We ran PET-OMat-S (machine-learned potential) on Al1 Cu1 Ru1 [I4mm] and found that its elastic tensor component C44 is 95.99 GPa and its ν_VRH is 0.353.